First-principles data

Within r2SCAN+rVV10, the B12 Hf1(001) surface (space group Fm-3m) (7.3 Å thick film) (remark: doubtful: it includes the strain energy of another functional's geometry) is found to have a surface energy γ of 4.25 J m⁻².

Within WC, the Cd1 F6 Zr1(001) surface (space group Fm-3m) (12.7 Å thick film) (remark: doubtful: it includes the strain energy of another functional's geometry) is found to have a surface energy γ of 0.31 J m⁻².

Within DFT-LDA, the Co2 Ni6 Pd1(001) surface (space group C2/m) (21.3 Å thick film) (remark: doubtful: it includes the strain energy of another functional's geometry) is found to have a surface energy γ of 3.56 J m⁻².

the La2 S2 Sc1 Te2(100) surface (space group I4/mmm) (9.5 Å thick film) was studied in HSE (remark: doubtful: it includes the strain energy of another functional's geometry), where its surface energy γ equals 0.45 J m⁻².

Within rigid-ion Morse (force field), the O5 Sr2 Zn3(010) surface (space group Immm) (8.4 Å thick film) is found to have a surface energy γ of 0.85 J m⁻².

Experiment gives C1 Si1 (phase not stated) a mean surface energy of 2.8 J/m² (ceramic). the C1 Si1(010) surface (space group Amm2) (15.7 Å thick film) was studied in HSE (remark: doubtful: it includes the strain energy of another functional's geometry), where its surface energy γ equals 2.61 J m⁻².

Within HSE12, the Ga1 Ni1 V4(010) surface (space group Cmmm) (6.2 Å thick film) (remark: doubtful: it includes the strain energy of another functional's geometry) is found to have a surface energy γ of 3.87 J m⁻².

the Ag3 Zr2(100) surface (space group P4/nmm) (3.5 Å thick film) was studied in PET-OMat-S (machine-learned potential), where its surface energy γ equals 1.48 J m⁻².

the Ga1 Ti3(100) surface (space group Pmmn) (9.2 Å thick film) was studied in GGA-PBEsol, where its surface energy γ equals 2.06 J m⁻².

the Ag2 Se1(001) surface (space group Pnma) (13.8 Å thick film) was studied in PET-OMAD-S (machine-learned potential), where its surface energy γ equals 0.28 J m⁻².

Within MEAM (force field), the Co1 Fe3 Mn1(100) surface (space group Cmmm) (7.9 Å thick film) is found to have a surface energy γ of 2.19 J m⁻².

the Ac1 Se2 Tl1(11-20) surface (space group R-3m) (9.0 Å thick film) was studied in r2SCAN+SOC (remark: doubtful: it includes the strain energy of another functional's geometry), where its surface energy γ equals 0.57 J m⁻².